DFT results

Calculations on the reaction 1/2 [RuF5]2(g) + 5/2 H2(g) → Ru(s) + 5 HF(g) with RPBE//rev-vdW-DF2 (remark: this method missed its lab check, putting depositions too far uphill) yield an electronic reaction energy of -3.54 eV, a reaction free energy with each gas at 1 bar (200 °C) of -4.77 eV, a reaction free energy with each gas at 1 bar (300 °C) of -5.09 eV and a reaction free energy with each gas at 1 bar (400 °C) of -5.39 eV.